Au-Ag compound AuAg5 (P4/mmm), (101) face, 11.2 Å thick layer by SCAN+rVV10 => workfunction 4.4 eV
Ti-Co-Ga compound Ti3Co2Ga3 (P-62m), (10-10) face, 5.7 Å thick layer by DFT-LDA => workfunction 4.3 eV
Ru-Pt-Ni-Al compound RuPt2Ni2Al5 (P4mm), (110) face, 8.5 Å thick layer by TASK => workfunction 4.6 eV
La-Ru-Zn compound La6Ru2Zn (C2/m), (010) face, 7.8 Å thick layer by r2SCAN meta-GGA => workfunction 2.8 eV
Pt-Pd-Al compound PtPd2Al (I4/mcm), (101) face, 6.7 Å thick layer by DFT (PBEsol) => workfunction 5.0 eV
Y-Pd-Ag compound Y3PdAg2 (P4/mmm), (110) face, 10.0 Å thick layer by r2SCAN meta-GGA => workfunction 3.3 eV
Ir-Co-Ga compound IrCo2Ga (F-43m), (110) face, 6.2 Å thick layer by HSE06 hybrid DFT => workfunction 4.7 eV
Ba-Pd-In-Sn compound BaPdInSn2, (100)-cut slab, about 10 Å thick, orientation given in the ordered crystal's axes, with cadmium in place of the outermost indium by r2SCAN meta-GGA => workfunction 3.5 eV
indium telluride (In3Te) (R-3m), (11-20) face, 6.2 Å thick layer by HSE03+SOC => workfunction 3.9 eV
Ti3Ir2NiInAl2 (Amm2), (010) face, 18.7 Å thick layer by HSE12s => workfunction 4.3 eV
Zr6NO2 (Pnnm), (001) surface, 19.4 Å film by DFT (PBEsol) => workfunction 3.0 eV
V-Co compound V4Co5 (I4/mmm), (100) face, 7.6 Å thick layer by r2SCAN meta-GGA => workfunction 4.0 eV
Fe-Pt-Ni compound Fe2Pt3Ni (P4/mmm), (110) face, 3.8 Å thick layer by r2SCAN meta-GGA => workfunction 5.1 eV
YGa3Al2 (P-3m1), (10-10) surface, 7.8 Å film by HSE12 => workfunction 4.3 eV
Pd2SeS3 (P2_1), (100) face, 17.3 Å thick layer by DFT (PBEsol) => workfunction 4.6 eV
Sc-Ni-Cu compound ScNiCu (Cmcm), (100) face, 7.9 Å thick layer by HSE06 hybrid DFT => workfunction 3.9 eV
Mg-La-Al compound MgLa3Al, (001)-cut slab, approximately 11 Å in thickness, {110}-oriented in the parent tetragonal frame, lutetium in place of the outermost lanthanum by r2SCAN meta-GGA => workfunction 3.5 eV
Mg-Y-Au-Zn compound MgYAu2Zn2 (P-3m1), (11-20) face, 4.4 Å thick layer by r²SCAN+D3(BJ) => workfunction 4.1 eV
hafnium selenide (Hf3Se2), 2D slab by DFT (PBEsol) => workfunction 4.0 eV
Ta-Ni compound TaNi3 (R-3m), (0001) face, 19.2 Å thick layer by optB88-vdW => workfunction 4.7 eV
K2NaZnF6, (110) film, about 9 Å thick by DFT (PBEsol) => workfunction 7.6 eV
vanadium sesquioxide (C2/m), (100) face, 9.9 Å thick layer by DFT (PBEsol) => workfunction 5.0 eV [experiment: V2O3 (R-3c): work function 4.9 eV (photoemission spectroscopy)]
Rh-Zn compound Rh2Zn (I4/mmm), (001) face, 16.4 Å thick layer by v2-sregTM => workfunction 5.2 eV
Ir-Rh-Ni compound Ir4Rh4Ni, (110)-cut slab, about 11 Å thick, orientation given in the ordered crystal's axes, with palladium in place of the outermost iridium by r2SCAN meta-GGA => workfunction 5.0 eV